Calculated properties

When C11H15NO2 (P21) is calculated with r2SCAN+rVV10, the EFG V_zz (N) is -9.84 ×10²¹ V/m², the asymmetry parameter of the electric field gradient at N is 0.02, the magnitude of e²qQ/h at the N site is 4.86 MHz and the maximum nitrogen nuclear quadrupole resonance (NQR) frequency is 3.67 MHz.
When Ca2Pd3Ga2 (C2/m, monoclinic) is calculated with r2SCAN, the Fermi-level density of states is 0.41 per eV per atom.